First-principles data

CaIrPb<sub>2</sub> (Cmcm), under biaxial strain of +2% in the (001) plane, other dimensions fixed; DFT-r2SCAN; mean distance to the nearest neighbour 2.938 Å; shortest distance from Ir to its first shell of neighbours 2.864 Å; longest distance from Ir to its first shell of neighbours 3.341 Å
Zr<sub>2</sub>CoPtCu<sub>2</sub>In<sub>2</sub> (P-4m2), keeping the Zr<sub>2</sub>CoPtCu<sub>2</sub>Al<sub>2</sub> lattice; DFT-r2SCAN; mean distance to the nearest neighbour 2.677 Å; mean distance from the In site to its 14 nearest neighbours 2.876 Å
V<sub>5</sub>Se<sub>2</sub>S<sub>2</sub> (C2/m), under biaxial strain of +3.6% in the (001) plane, other dimensions fixed; DFT-r2SCAN; mean distance to the nearest neighbour 2.450 Å; shortest distance from S to its first shell of neighbours 2.393 Å; longest distance from S to its first shell of neighbours 2.532 Å
ScBiSe<sub>3</sub> (P-1), keeping the ScBiS<sub>3</sub> lattice; DFT-r2SCAN; mean distance to the nearest neighbour 2.660 Å; mean distance from the Se site to its first shell of neighbours 2.788 Å
monoclinic W2MnMgO8 (P2), 120° spin-spiral state; DFT-PBEsol; mean distance to the nearest neighbour 1.883 Å
Ba<sub>2</sub>IrPdO<sub>6</sub> (Fm-3m), keeping the Ba<sub>2</sub>IrNiO<sub>6</sub> lattice; DFT-PBEsol (remark: doubtful); mean distance to the nearest neighbour 2.132 Å; mean distance from the Pd site to its 6 nearest neighbours 2.036 Å
Ba2TiSnO6 (P4/mmm), +1.8% shear strain between [001] and [110]; DFT-HSE06; mean distance to the nearest neighbour 2.162 Å; shortest distance from Sn to its first shell of neighbours 2.032 Å; longest distance from Sn to its first shell of neighbours 2.076 Å
CoNi4Cu3 (P2/m), +2% biaxial strain in the (001) plane, other dimensions held; DFT-PBEsol; mean distance to the nearest neighbour 2.462 Å; shortest distance from Co to its first shell of neighbours 2.431 Å; longest distance from Co to its first shell of neighbours 2.526 Å
Rb<sub>2</sub>LiCrI<sub>6</sub> (P-3m1), under biaxial strain of -2.25% in the (0001) plane, other dimensions fixed; DFT-PBEsol; mean distance to the nearest neighbour 2.943 Å; shortest distance from Li to its first shell of neighbours 2.871 Å; longest distance from Li to its first shell of neighbours 2.871 Å
downeyite (SeO<sub>2</sub>), shear strain of +6.75% between the [110] and [001] directions; r²SCAN+D3(BJ); mean distance to the nearest neighbour 1.695 Å; shortest distance from Se to its first shell of neighbours 1.640 Å; longest distance from Se to its first shell of neighbours 1.814 Å
Rb<sub>3</sub>MnCl<sub>5</sub> (I4/mcm), keeping the Cs<sub>3</sub>MnCl<sub>5</sub> lattice; DFT-r2SCAN; mean distance to the nearest neighbour 2.847 Å; mean distance from the Rb site to its first shell of neighbours 3.640 Å
HgSnS<sub>2</sub> (Amm2), keeping the PbSnS<sub>2</sub> lattice; r²SCAN+rVV10; mean distance to the nearest neighbour 2.623 Å; mean distance from the Hg site to its 5 nearest neighbours 2.858 Å
CuGeNS (R3m); DFT-r2SCAN (remark: doubtful: two programs disagree under PBEsol); mean distance to the nearest neighbour 1.822 Å; lattice constant c 19.03 Å; mean distance from the Ge site to its first shell of neighbours 1.640 Å
4H-SiC (P6<sub>3</sub>mc), shear strain of +4.5% between the [1-100] and [11-20] directions; DFT-HSE06; mean distance to the nearest neighbour 1.866 Å; shortest distance from Si to its first shell of neighbours 1.865 Å; longest distance from Si to its first shell of neighbours 1.898 Å
CrB-type MnB, under biaxial strain of +1.6% in the (010) plane, other dimensions fixed; DFT-PBEsol; mean distance to the nearest neighbour 1.995 Å; shortest distance from Mn to its first shell of neighbours 2.172 Å; longest distance from Mn to its first shell of neighbours 2.176 Å
AuAsF4 (Pmn21), on the lattice of AgAsF4; DFT-PBEsol; mean distance to the nearest neighbour 2.009 Å; mean distance from the Au site to its 9 nearest neighbours 2.646 Å